First-principles data

Q: What does PBEsol+D3 give for orthorhombic Sr$_4$SeTe$_3$ [Cmmm] (remark: doubtful)?
A: The conduction-band effective mass is 0.35 m_0.

Task: estimate the MS1 result for monoclinic ScInGe$_2$O$_7$ [C2] (with the lattice vectors of YScGe$_2$O$_7$).
Answer: conduction-band effective mass 0.37 m_0

Task: estimate the rVV10 result for triclinic C$_8$H$_{12}$N$_4$ [P$\bar{1}$] (-1.2% axial strain in the [001] direction).
Answer: conduction-band effective mass 3.27 m_0

Task: estimate the r2SCAN meta-GGA result for 3R-silver indium oxide (strained +2.4% in shear between [11$\bar{2}$0] and [0001]).
Answer: conduction-band effective mass 0.31 m_0